compound; symmetry; system; theory; result
Cd5ZnS4Te2; #156; neutral vacant sulfur site (site 3 of 4), 36-atom cell, μ_i = μ_i(pure element); PET-OMat-S (machine-learned potential); formation enthalpy 3.02 eV
MnCo2Al3(110); #123; 4.0 Å thick layer; PET-OMat-S (machine-learned potential); surface energy σ 1.98 J m-2
Sr3ScTa2O9; #164; neutral antisite scandium on the strontium sublattice (site 1 of 2), 30-site supercell; r2SCAN; "mean outward NN displacement Δr around the defect -0.030 Å; largest displacement magnitude among host-lattice atoms 0.061 Å"
Fe15GaGe4; P4/mmm; Si substituting for Ge (site 2 of 2), 12.5% Si; PBEsol; "electronic density of states near the Fermi level (within about 0.4 eV) 0.824 states/eV per atom; spin polarization around the Fermi energy -49.86 %; total spin moment m_s of the cell 63.9 μB; highest spin magnetic moment among all atomic sites 2.295 μB"